{"formula": "CaIn₂LaRh₄", "sg": "P6̄m2, no. 187", "xc": "r²SCAN", "partial DOS of Ca 3d states at EF per eV and Ca atom": 0.20, "partial DOS of La 5d states at EF per eV and La atom": 0.34, "partial DOS of La 4f states at EF per eV and La atom": 0.050, "partial DOS of Rh 4d states at EF per eV and Rh atom": 0.55, "partial DOS of In 5s states at EF per eV and In atom": 0.077, "partial DOS of In 5p states at EF per eV and In atom": 0.31}
{"formula": "Ga2Sn2S5", "sg": "Pna21", "xc": "r²SCAN", "bulk modulus [GPa]": 27}
{"formula": "BaCoF₆Mg", "sg": "C2/c, no. 15", "xc": "r2SCAN+U shifted to the HSE06 gap", "n∞": 1.45, "optical dielectric constant": 2.10, "589 nm refractive index": 1.46, "Δn(λ → ∞)": 0.003, "birefringence at 589 nm": 0.004, "Abbe coefficient": 88}
{"formula": "Br₁₅Os₂Y₁₀", "sg": "P1̄, no. 2", "xc": "r2SCAN+rVV10", "cell volume per atom [A^3/atom]": 30.2}
{"formula": "As₄Nd₂O₉", "sg": "P1̄, no. 2", "xc": "r²SCAN", "mean atoms-in-molecules (AIM) basin volume for Nd [Å^3]": 16.2, "mean atoms-in-molecules (AIM) basin volume for As [Å^3]": 19.0, "mean atoms-in-molecules (AIM) basin volume for O [Å^3]": 14.5}
{"formula": "GaLaO₆Te", "sg": "P3̄1c, no. 163", "xc": "r²SCAN", "bulk modulus [GPa]": 146}
{"formula": "NaHgF4", "sg": "C2/m", "xc": "r2SCAN shifted to the HSE06 gap", "calculated absorption threshold measured from the band-gap energy [eV]": 0.19, "photon energy hν at the 10 per micron onset of direct absorption [eV]": 2.32, "589 nm absorption coefficient due to k-conserving transitions [per μm]": 0.00, "ideal solar conversion efficiency of a 0.5 micron thick PV cell without phonon-assisted absorption [%]": 6.1}
{"formula": "InRh₂Sc", "sg": "P4/mmm, no. 123", "xc": "r²SCAN", "interband ε2 at 3 eV": 11, "interband ε2 at 5 eV": 11}
{"formula": "GeIr₃Y₂", "sg": "R3̄m, no. 166", "xc": "r²SCAN", "Drude plasma frequency [eV]": 4.42, "RMS Fermi velocity [×10⁵ m/s]": 4.75, "ρ·λ [×10⁻¹⁶ Ω m²]": 12.7, "lowest plasma frequency ωp [eV]": 3.72, "maximum plasma frequency [eV]": 5.56, "product of bulk resistivity and mean free path (ρ0λ) along the optimal axis [×10⁻¹⁶ Ω m²]": 8.33}
{"formula": "CoCs₂Cu₃F₁₂", "sg": "P1, no. 1", "xc": "r2SCAN+U", "density [g/cm3]": 4.55}
{"formula": "SiTe₃Y₄", "sg": "Cmmm, no. 65", "xc": "r2SCAN+rVV10", "lightness in the CIE L*a*b* color space": 63, "a* (CIELAB colour)": -1, "CIE 1976 b* coordinate": 6, "chroma in the CIE L*a*b* colour space": 6}
{"formula": "CeMnO₆Pu", "sg": "P4₂nm, no. 102", "xc": "r2SCAN+U", "electron effective mass in the ab plane [mₑ]": 48, "effective electron mass in the c direction [mₑ]": 24}
{"formula": "F₆NaW", "sg": "C2/m, no. 12", "xc": "r2SCAN+U", "∂Eg/∂p [meV/GPa]": 67.5, "calculated band gap volume deformation potential [eV]": -0.39, "calculated derivative of the smallest direct gap with respect to ln V [eV]": -0.18, "d ln μ/d ln V of the magnetic moment μ": -0.01, "B [GPa]": 5.7}
{"formula": "As₂GeO₄", "sg": "P2₁/c, no. 14", "xc": "r²SCAN", "NN As–O separation [Å]": 1.77, "NN Ge–O separation [Å]": 1.91}
{"formula": "ClO₄Sb₂Yb", "sg": "P4/mmm, no. 123", "xc": "r²SCAN", "NN Sb–O separation [Å]": 2.15, "NN Yb–O separation [Å]": 2.32, "NN Sb–Cl separation [Å]": 3.29}
{"formula": "MnMoNb₆", "sg": "I4/mmm, no. 139", "xc": "r²SCAN", "formation energy per atom [eV/atom]": 0.00}